ScFeGa5 [P4/mmm] / r²SCAN / mass per unit volume 6.58 g/cm³ / decomposition energy (negative if stable) -18 meV per atom / cohesive energy of the solid 3.63 eV/atom / total density of states (TDOS) at E_F 0.26 per eV per atom